Computed values

RbNa2BiTe3 [P2_13], (111) facet by r²SCAN+rVV10 => surface energy 0.34 J/m2
LiCu2Se2 [P-42_1m], (111) facet by r²SCAN => surface energy 0.43 J/m2